Calculated properties

Q: What does optB88-vdW give for rhombohedral CoRu3Sc2 (space group R-3m)?
A: The density of states within about 0.4 eV of the Fermi level is 1.091 states/eV per atom, the spin polarisation near the Fermi level is -15.10 % and the largest spin moment on one atom is 0.632 μB.

Task: estimate the MVS result for hexagonal gadolinium oxide.
Answer: net magnetic moment 2.8 μB/atom

Q: What does r2SCAN give for monoclinic GaInLaPd2Sc (space group P2/m) (1 + 1 superlattice)?
A: The mean distance from Ga to its 10 nearest neighbours is 2.962 Å and the mean distance from In to its 10 nearest neighbours is 3.018 Å.

Task: estimate the PBEsol result for orthorhombic Cu2Sn (space group Pnma).
Answer: formation energy 0.1 eV/atom